Computed values

r2SCAN run on metal-insulator-metal stack (amorphous HfO2, TiN(001) electrodes), O atom (bonded to 1 Ti at 2.23 Å and 4 Hf at 2.27 to 2.52 Å; 2.2 Å into the amorphous HfO2 from the electrode's outer plane) in a stack (remark: one small model of the interface; the stack has a lower, rebuilt form) finished: O Bader charge (ground state) = -1.43 e, number of electrons gained by the core-ionized atom in bands within ~1 eV of E_F = 0.00